DFT results

| Compound | Space group | System | Functional | Result |
|---|---|---|---|---|
| W₂P₃ | C2/m | - | HSE12s | density of electronic states g(E) within roughly 0.2 eV on either side of the Fermi level 0.250 states/eV per atom |
| Cd2Zn2Se3Te | R3m | (11-20) surface, 4.2 Å film | SevenNet-0 (machine-learned potential) | E_surf 0.2 J/m^2 |
| Co₄Fe | P3̄m1 | - | PET-OMat-S (machine-learned potential) | lowest zone-centre optic mode frequency (negative when imaginary) 36.21 1/cm |
| ZnCuAgY₃Mg₃ | P6̄ | neutral Y vacancy (VY), 27-atom simulation cell | GGA-PBEsol | density of electronic states g(E) within roughly 0.4 eV on either side of the Fermi level 0.839 states/eV per atom |